Computed values

Within LAK on r2SCAN geometries, an In atom (neighbours O at 2.12, 2.13, 2.15, 2.21 and 2.24 Å; nearest metal Ga at 3.05 Å; 2.33 Å from the defect) at an O vacancy (charge +1; the missing O was bonded to 2 In and 2 Ga; nearest metals Ga at 1.9 Å, In at 2.3 Å, Ga at 2.5 Å, In at 2.8 Å and In at 3.6 Å) in amorphous In-Ga-Zn-O (In:Ga:Zn = 2:3:1) (remark: a learned potential made the glass; it may ionize in a larger cell; this form is never the stable one in HSE06) is found to have a net s spin on the atom (in its PAW sphere) of 0.009 electrons, a net p spin on the atom (in its PAW sphere) of 0.007 electrons and a net d spin on the atom (in its PAW sphere) of 0.005 electrons.

SiH₃(NiPr₂) adsorbed on CH₃-terminated Si(111), with one CH₃ on each top Si atom (adsorbed as the whole molecule, 0.87 per square nanometre) was studied in r2SCAN+rVV10, where its net Bader charge on the adsorbate equals -0.01 e and its vacuum level shift on adsorption equals 0.36 eV.

Within HSE06 ΔSCF on r2SCAN geometries, an O atom (of a hydroxyl; neighbours Zn at 2.07 Å (which has 5 O), In at 2.30 Å (5 O); H at 0.971 Å; 0.97 Å from the defect) at interstitial H (charge -1; as a hydroxyl; nearest metals Zn at 2.4 Å, Ga at 2.4 Å, Zn at 2.5 Å, In at 2.7 Å and In at 2.8 Å) in amorphous InGaZnO₄ (remark: a learned potential made the glass; metals trap two of the electrons, and in HSE06 such forms are almost never as stable as charge +1; without the cell's charged background, about 0.2 eV higher per unit of positive charge) is found to have a core-level O 1s binding-energy shift (relative to its element's mean in the defect-free film) of 0.57 eV.

Within transition-state theory on r2SCAN+rVV10, a Cu monomer on a pseudomorphic Pd monolayer supported on Cu(111) (remark: not checked against measurements; the adatom is metastable, as it's lower once it enters or rearranges the surface; a lower route may have been missed; the adatom is partly embedded, or the surface buckles under it; the added element's arrangement is assumed; the prefactor is assumed, and may be tenfold off) is found to have a rate per path of hopping in the easiest direction (25 °C) of 5.5e+08 s⁻¹, a rate per path of hopping in the easiest direction (100 °C) of 4.5e+09 s⁻¹, a rate per path of hopping in the easiest direction (250 °C) of 5.3e+10 s⁻¹ and a rate per path of hopping in the easiest direction (400 °C) of 2.2e+11 s⁻¹.

Au₃Cd₅ (space group I4/mcm) (DFT-r2SCAN optimised crystal structure) was studied in PBEsol + Boltzmann transport with a constant mean free path (remark: not checked against measurements), where its transverse orbital magnetoresistance Δρ/ρ (averaged over three axes, with field times mean free path at 100 T nm) equals 4.3 %, its transverse orbital magnetoresistance Δρ/ρ (averaged over three axes, with field times mean free path at 1000 T nm) equals 70 %, its longitudinal orbital magnetoresistance Δρ/ρ (averaged over three axes, with field times mean free path at 100 T nm) equals 2.9 % and its longitudinal orbital magnetoresistance Δρ/ρ (averaged over three axes, with field times mean free path at 1000 T nm) equals 40 %.

Within r2SCAN+rVV10//rev-vdW-DF2, the reaction star-C4* → CCC* + C* on Rh(211) (star-C4: three bare carbon atoms around a fourth) (remark: not checked against measurements; the slab's lower magnetic state isn't used) is found to have a reaction energy (each species adsorbed separately) of -1.38 eV.

the gas-phase dissociative electron attachment e⁻ + Si(CH2tBu)Cl3 → SiCl3⁻ + CH2tBu was studied in r2SCAN-D4//ωB97X-D3(BJ) (remark: not checked against measurements), where its thermochemical threshold energy at 0 K equals 0.80 eV.

the gas-phase silylation reaction In(CH₃)₃ + SiH₄ → In(SiH₃)(CH₃)₂ + CH₄ was studied in transition-state theory with Eckart tunneling on ωB97M-V//ωB97X-D3(BJ) (remark: not checked against measurements), where its log10 of the rate constant in cm³ molecule⁻¹ s⁻¹ (100 °C, high-pressure limit) equals -34.4, its log10 of the rate constant in cm³ molecule⁻¹ s⁻¹ (200 °C, high-pressure limit) equals -30.0, its log10 of the rate constant in cm³ molecule⁻¹ s⁻¹ (300 °C, high-pressure limit) equals -27.1 and its log10 of the rate constant in cm³ molecule⁻¹ s⁻¹ (400 °C, high-pressure limit) equals -24.9.

Within DFT-HSE06, oxygen-site arsenic (As_{O}) in monoclinic hafnium dioxide (O site with Hf coordination number 3 and average bond distance 2.08 Å, supercell moment 0 μB for charge +5, 1 μB for charge +4, metastable atomic arrangement for charge +4) (remark: it has rearranged away from the named sites; one charge is never the lowest (negative U); such values missed their lab check) is found to have a relaxation energy (charge +5, from the geometry of charge +4) of 2.29 eV, a Huang Rhys factor (charge +5, from the geometry of charge +4) of 55, an effective phonon energy (charge +5, along the +5/+4 configuration coordinate) of 39 meV, a relaxation energy (charge +4, from the geometry of charge +5) of 1.11 eV, a Huang Rhys factor (charge +4, from the geometry of charge +5) of 52 and an effective phonon energy (charge +4, along the +5/+4 configuration coordinate) of 17 meV.

Chemical (antisite) disorder in RuAl (ruthenium monoaluminide) (space group Pm3̄m) (chemical long-range order 0.91 on a scale from 0 for random to 1 for ordered) was studied in DFT-PBEsol, where its typical distance from Al to the nearest Al equals 2.88 Å, its typical distance from Al to the nearest Ru equals 2.56 Å and its typical distance from Ru to the nearest Ru equals 2.94 Å.

Within RPBE ΔSCF on r2SCAN+rVV10 geometries, a C atom (bonded to H and 2 O, and to Si of the surface) of intact adsorbed HCOOH on clean NiSi(010) (Pnma setting, b the shortest axis) (coverage 0.89 × 10¹⁴ cm⁻²) (remark: not checked against measurements; the thin slab distorts; the surface is metastable, as it has a lower form) is found to have a core-level C 1s binding-energy shift (relative to C bonded to H and 2 O in gaseous HCOOH, after adding the adsorbate-free surface's work function) of -4.20 eV.

YNi₄Si (space group Cmmm) (with lattice parameters ordered a < b) was studied in DFT-r2SCAN (remark: not checked against measurements), where its squared Drude plasma energy (along a) equals 14.8 eV², its squared Drude plasma energy (along b) equals 25.6 eV² and its squared Drude plasma energy (along c) equals 18.7 eV².

the gas-phase dissociative ionization e⁻ + nPrOH → CH3CH2CHOH + H⁺ + 2 e⁻ (parent molecule: 1-propanol) was studied in CCSD(T)//ωB97X-D3(BJ), where its thermochemical threshold energy at 0 K equals 17.64 eV.

Within rev-vdW-DF2, the reaction CH2CH* → C2H2* + H* on Mo/N-terminated β-Mo2N(001) (remark: not checked against measurements) is found to have a reaction energy (each species adsorbed separately) of -0.04 eV.

The reaction [C4H12NSi]H* + Ru(EtCp)2 → [C4H12NSi]Ru(EtCp)* + EtCpH (Ru(EtCp)2 = bis(ethylcyclopentadienyl)ruthenium) at a full inhibitor layer of bis(dimethylamino)dimethylsilane (bound by SiMe2(NMe2)2 + 2 H* → SiC4H13N* + C2H7N; 2.0 per nm²) on amorphous WO₃, OH coverage 4.1 nm⁻² (native WOx model) (slab cell with a surface area of 1.46 nm²) was studied in ωB97M-V//r2SCAN+rVV10 (remark: not checked against measurements; a structure isn't fully relaxed; from a constrained structure, not a true saddle; one patch of a glass that a learned potential made), where its transition-state energy (relative to the separated reactants) equals 4.33 eV and its activation barrier (from the adsorbed state) equals 5.30 eV.

Sn-doped tetragonal HfO₂ (P42/nmc) with 6.25% of the cation sites substituted (Hf₃₀Sn₂O₆₄ SQS supercell, one configuration, matched to the polar phase's (111) plane at 0% biaxial strain, own lowest-energy orientation) was studied in DFT-PBEsol (remark: the same calculation in r2SCAN+rVV10 missed its lab check; the tetragonal cell is distorted, and is tetragonal only on average), where its mean static permittivity (at fixed strain) equals 65.6, its static permittivity normal to the film (at fixed strain, with its fourfold axis at about 55° to the film's normal) equals 73.9, its lowest principal static permittivity (at fixed strain) equals 18.4, its middle principal static permittivity (at fixed strain) equals 78.4 and its highest principal static permittivity (at fixed strain) equals 100.1.